DFT results

Task: estimate the DFT (r2SCAN) result for the InCdTlBr₆(112̄0) surface (P312) (10.5 Å film).
Answer: calculated energy gap 3.27 eV

Task: estimate the DFT (PBEsol) result for a neutral Ga monovacancy (site 2 of 8) in Ga₈P₅As₃ (P3m1) (48-atom cell) (remark: doubtful).
Answer: calculated largest Eg near the Fermi energy 0.453 eV

Task: estimate the rVV10 result for a sheet of Y₂CI₂ (R3̄m) (1 layer).
Answer: calculated minimum direct energy gap 0.890 eV

Task: estimate the DFT (PBEsol) result for the (10-10) surface of Ti2GaN (P63/mmc) (10.3 Å film).
Answer: near-Fermi-level density of states (DOS, window half-width ≈ 0.2 eV) 0.733 states/eV per atom

Q: What does DFT (r2SCAN) give for Mo₂Ta₄Zr₂Si₃Ge (C2)?
A: The volume per atom is 16.6 Å^3/atom.

Task: estimate the DFT (r2SCAN) result for H at the O position (site 1 of 4) in Zn₂Si₃O₈ (C2/m) (1 in 24).
Answer: a-axis lattice constant 11.39 Å, b 2.804 Å, unit-cell parameter c 9.440 Å and ΔV_atom/V_atom 1.715 %

Q: What does vdW-DF-cx give for a neutral Pd-on-Bi antisite (site 3 of 3) in Bi₄AgPd₃Sr₂ (P4̄m2) (30-atom cell)?
A: The near-Fermi-level density of states (DOS, window half-width ≈ 0.4 eV) is 0.504 states/eV per atom.

Q: What does optB88-vdW give for a neutral Mg-on-Zn antisite in Zn₄Mg₈Sr (C2/m) (26-atom cell, from the pure elements) (remark: doubtful: it includes the strain energy of another functional's geometry)?
A: The E_form is 0.40 eV.